Computed values

| formula | case | method | remark | infrared (IR) absorption intensity lost per simulation cell, as for one line of the same height [km/mol] |
|---|---|---|---|---|
| a-HfO2 (6.7 OH/nm²) | loss peak (mostly the bend of OH bonded to two Hf) in the infrared difference spectrum (after less before, reacting groups only, field normal to the surface, 20 cm-1 line width) of the step O-HfCl3* + H2O → O-HfCl2(OH)* + HCl (earlier: HfCl4 binds at O-H and loses Cl as HCl), 1.2 nm² cell | r²SCAN+rVV10 | not checked against measurements; one small patch, and a learned potential made the glass; the product may have lower forms | 4.8 |
| β-Si3N4(0001) with surface densities of 6.0 nm⁻² for NH2 and 6.0 nm⁻² for NH | loss peak (mostly the scissor of NH2 bonded to Si) in the infrared difference spectrum (after less before, reacting groups only, field normal to the surface, 20 cm-1 line width) of the step N-H* + HfBr4 → N-HfBr3* + HBr, 1.5 nm² cell | r²SCAN+rVV10 | not checked against measurements; the product may have lower forms | 170 |
| Q³ α-cristobalite SiO2(101) surface (4.9 SiOH nm⁻²) | loss peak (mostly the O-H stretch of OH bonded to Hf; the higher in wavenumber of 2 such) in the infrared difference spectrum (after less before, reacting groups only, field normal to the surface, 20 cm-1 line width) of the step Hf-O-H* + GaMe3 → Hf-O-GaMe2* + CH4 (earlier: HfCl4 binds at O-H and loses Cl as HCl, then H2O replaces the grafted group's Cl with OH, releasing HCl (three times)), 1.6 nm² cell | r²SCAN+rVV10 | not checked against measurements; the product may have lower forms | 100 |